DFT results

formula; symmetry; system; theory; remark; result
amorphous Si3N4 with 4.3 NH2 and 4.3 NH per nm²; -; reaction Mo(PhEt)2 → Mo(PhEt)* + PhEt (Mo(PhEt)2 = bis(ethylbenzene)molybdenum), 1.16 nm² cell; rev-vdW-DF2//r2SCAN+rVV10; "r2SCAN+rVV10 missed its lab check on barriers; a lower path may exist; crowded by its periodic images; from a constrained structure, not a true saddle; its edge-sharing tetrahedra may be unusually reactive; one patch of a glass that a learned potential made; the slab has a lower form"; activation barrier from the adsorbed state 1.78 eV
W(110) (clean surface); -; "reaction MoF6 → MoF5* + F* at a full inhibitor layer of acetic acid (bound by AcOH → C2H3O2* + ½ H2; 7.4 per nm²), 1.48 nm² cell"; r2SCAN+rVV10; the inhibitors move aside, over an unknown barrier; "reacting Mo-F distance at the transition state 1.97 Å; reacting F-W distance at the transition state 2.84 Å"
silicon-I; -; Y interstitial defect, charge +2, spin 1/2, about C3v symmetry, nucleus: Si with 4 Si at 2.31 to 2.35 Å, 4.86 Å from the atom with the most spin; DD-PBE0 on HSE06 geometries; -; atomic spin population (Voronoi partitioning) 0.002 electrons
amorphous Ta₂O₅ surface with an OH density of 4.7 nm⁻²; -; "reaction [C4H9O3P]H* + Ru(EtCp)2 → [C4H9O3P]Ru(EtCp)* + EtCpH (Ru(EtCp)2 = bis(ethylcyclopentadienyl)ruthenium) at a full inhibitor layer of butylphosphonic acid (bound by BuPO3H2 + OH* → PC4H10O3* + H2O; 4.7 per nm²), 1.27 nm² cell, gas at 10 Pa"; transition-state theory on r2SCAN+rVV10; "not checked against measurements; from a constrained structure, not a true saddle; one patch of a glass that a learned potential made; the slab has a lower form; with estimated vibrations"; "Arrhenius activation energy referenced to the adsorbed state at 250 °C 6.01 eV; log10 of the attempt frequency for reaction from the adsorbed state in s⁻¹ at 250 °C 12.0; common logarithm of the forward reaction rate coefficient (per second, from the adsorbed state) at 250 °C -45.8; log10 of the fraction of impinging molecules that react at 250 °C -58.1"
Ti2AlN; P63/mmc; -; r2SCAN + Boltzmann transport; this method missed its lab check; "ρph along the a axis at 295 K 15.7 micro-ohm cm; ρph along the c axis at 295 K 23.8 micro-ohm cm; direction-averaged phonon-limited resistivity at 295 K 17.7 micro-ohm cm"
gaseous WOCl3; -; name: trichlorooxotungsten; B2GP-PLYP-D3(BJ)//ωB97X-D3(BJ); not checked against measurements; "ionisation energy (vertical) 8.19 eV; adiabatic IP 7.84 eV; EA_v 1.83 eV; adiabatic EA 2.27 eV; vertical detachment energy of the anion 2.71 eV"
amorphous HfO2 with 6.7 OH per nm², then modified (OH replaced by Cl: 0.8 per nm²); -; recoil ejection of Cl from the surface, kick along the outward normal to the Cl atom, which has 1 Cl-Hf bond to the surface and is outermost, 1.19 nm² cell at 0 K, one trajectory after a recoil of 6.414 eV; r2SCAN molecular dynamics; "the fragment may still share charge with the slab where its flight was stopped; a learned potential made the glass"; "Cl height change z(8.8 fs) − z(0) 0.51 Å; Cl height change z(17.8 fs) − z(0) 1.00 Å; Cl height change z(28.3 fs) − z(0) 1.52 Å; Cl height change z(38.8 fs) − z(0) 2.00 Å; Cl height change z(50.8 fs) − z(0) 2.51 Å"
glassy Ga₂O₃; -; "O atom (bonded to 3 Ga; 2.69 Å from the defect) at an O vacancy holding two H (charge 0; as two H on metals; the missing O was bonded to 3 Ga; nearest metals Ga at 1.8 Å, Ga at 1.8 Å, Ga at 2.5 Å, Ga at 3.1 Å and Ga at 3.5 Å)"; LAK on r2SCAN geometries; "such values missed their lab check; a learned potential made the glass"; ¹⁷O C_Q 5.11 MHz
an O vacancy with added N near the interface of amorphous SiO2 on amorphous InGaZnO4; -; 6.4 Å into the amorphous InGaZnO4 from interface 1; r2SCAN; "one site in one model; a nearby site is lower; a lower state of another sort isn't counted; a lower structure may be missing; includes a wider rearrangement of the stack; an unsure charge correction; not checked against measurements"; "Eb(N) at EF = EV of a-InGaZnO₄ (vs. free N atom, Eb > 0 means bound) 5.78 eV; dissociation energy for release of a free N atom, EF at midgap of a-InGaZnO₄ 4.27 eV"
gaseous InH(OtBu); -; name: (tert-butoxo)hydridoindium; ωB97X-D3(BJ); -; "stockholder (Hirshfeld) charge on In 0.41 e; Hirshfeld net atomic charge of the lone H substituent at the central In -0.13 e; Hirshfeld charge on the tert-butoxide ligand -0.28 e; Hirshfeld spin population on the In atom 0.67; Hirshfeld spin population of the monatomic H ligand on the central In 0.18; Hirshfeld ρ_spin(OtBu) 0.15"
elementary step cyclo[CH(SiH)CHCHCHCH]* → cyclo[CH(Si)CHCHCHCH]* + H* over Si-terminated PtSi(011) (lattice parameters b < a < c); -; -; optB88-vdW//rev-vdW-DF2; the same calculation in rev-vdW-DF2 missed its lab check; transition-state energy relative to the adsorbed reactant 0.63 eV
CH₃CCHCCH₂* → CH₂CCHCCH₂* + H* on Al/Ni-terminated NiAl(110); -; -; rev-vdW-DF2; this method missed its lab check; transition-state energy relative to the adsorbed reactant 0.70 eV
anatase-phase TiO₂ in which 1 Al and 1 V replace Ti atoms in a cell of 16 formula units; -; lowest arrangement found, stress-free, space group P1, the ideal anatase cell's axes a ≤ b; LDA; not checked against measurements; "lattice parameter along the a axis 3.726 Å; unit-cell edge length b 3.738 Å; c lattice parameter 9.405 Å; V/Z 32.75 Å^3; max. cell-angle deviation from 90° 0.2 deg"
amorphous SiO₂ surface with an OH density of 4.1 nm⁻²; -; "reaction [C4H9O3P]H* + HfCl4 → [C4H9O3P]HfCl3* + HCl at a full inhibitor layer of butylphosphonic acid (bound by BuPO3H2 + OH* → PC4H10O3* + H2O; 3.4 per nm²), less one molecule per cell,, 1.45 nm² cell"; rev-vdW-DF2//r2SCAN+rVV10; "not checked against measurements; from a constrained structure, not a true saddle; one patch of a glass that a learned potential made; the constraint may raise the top; the products lie above the transition state; the slab has a lower form"; saddle-point energy relative to the isolated reactants -1.54 eV
alpha-aluminum oxide; R-3c, #167; Co interstitial defect, net spin 0 μB at charge -1 and 1 μB at charge -2; DD-r2SCAN; "a lower electronic state was found; one vibration describes it poorly; from an extrapolated curve; such values missed their lab check"; SHR in charge state -2, from the geometry of charge state -1 75
In2O3 (Ia-3) with Sn on 6.25% of the In sites (1.9×10²¹ cm⁻³); -; periodic array of neutral dopants, site beside 6 O, at the undoped r2SCAN lattice, site symmetry -3, no spin-orbit coupling; TASK on r2SCAN geometries; "the same calculation in HSE06 missed its lab check; another form is close in energy, and other methods may prefer it"; "calculated band-gap change ΔEg for jellium electron doping of the pure host to the same carrier concentration -0.098 eV; absorption-edge blueshift for the pristine host with as many added electrons and a uniform compensating background 1.543 eV; m*_opt (undoped host + jellium, same electron concentration) 0.458 mₑ; unscreened ωp of the jellium-compensated pristine host at equal electron concentration 2.40 eV"